DFT results

According to r2SCAN-L, MgLa2GaN (No. 123) has a calculated Eg of 0.00 eV.

At the CAM-B3LYP level, BeZn3Te4 (No. 215) (under biaxial strain of +3% in the (001) plane, other dimensions fixed) shows a calculated Eg of 4.67 eV.

According to HSE06, SrMg2Bi2 (No. 139) ((001) in-plane biaxial strain of +2%) (remark: doubtful: the gap is so narrow that the bands may be crossed or inverted) has a calculated Eg of 0.14 eV.

At the MS1 level, W2ReS5Te (No. 8) shows a calculated Eg of 0.00 eV.

At the LDA level, ordered Sc0.5Ga0.25Al0.25N (No. 12) (external pressure of 2 GPa) shows a calculated Eg of 0.97 eV.

At the HSE12s+SOC level, BaAuSi (No. 194) shows a calculated Eg of 0.00 eV.

According to HSEsol, ordered Sn0.4Ge0.6S0.4Se0.6 (No. 160) (uniaxially strained by -0.75% along [0001]) has a calculated Eg of 0.30 eV.

According to PBEsol, Cu3Al5 (No. 10) has a calculated Eg of 0.00 eV.

According to r2SCAN, PdCu2 (C2/m) (+1.2% uniaxial strain along [100]) has a calculated Eg of 0.00 eV.

According to PBEsol, ordered Mn2FeSi0.5Ge2.5 (No. 71) has a calculated Eg of 0.00 eV.

According to HSE06, GaAs (No. 136) ((001) in-plane biaxial strain of +1.2%) has a calculated Eg of 1.23 eV. As measured, unstrained GaAs (phase not stated) has a band gap of 1.4 eV (cesiated surface).

According to HSE06+D3(BJ), CuPS4 (No. 2) has a calculated Eg of 1.70 eV.

At the HISS level, NaBrCl2 (R-3m) (remark: doubtful: it relaxed to a cell whose proportions differ from the given one's by over 8%) shows a calculated Eg of 3.93 eV.

According to optB88-vdW, Ga3Al2P2Sb3 (R3m) (remark: doubtful: the gap is so narrow that the bands may be crossed or inverted) has a calculated Eg of 0.02 eV.

According to HSE06, NbSbO5 (No. 85) has a calculated Eg of 3.76 eV.

At the HSE06+D3(BJ) level, GeS2 (No. 137) (shear strain of +2.4% between the [100] and [001] directions) shows a calculated Eg of 2.37 eV. When unstrained GeS2 (amorphous) is measured, the optical gap is 3.07 eV (298 K, Tauc gap).

At the HSE06 level, ZrSi5C4Ge2 (No. 156) shows a calculated Eg of 0.00 eV.

According to HSE06, Ag2GaAlO4 (Pmma) has a calculated Eg of 2.44 eV.

At the optPBE-vdW level, rhombohedral MoS2 shows a calculated Eg of 1.02 eV.

At the GLLB-SC level, ordered Cd0.75Hg0.25S (No. 38) shows a calculated Eg of 1.55 eV.

According to BEEF-vdW, AlNb2B6 (P6/mmm) (on the lattice of MgNb2B6) has a calculated Eg of 0.00 eV.

According to HSE06, YCuIn (No. 194) has a calculated Eg of 0.00 eV.

According to HISS, CaCu2O3 (No. 59) has a calculated Eg of 0.00 eV.

According to HSE06+D3(BJ), Al2Sn3SiO11 (No. 1) has a calculated Eg of 3.09 eV.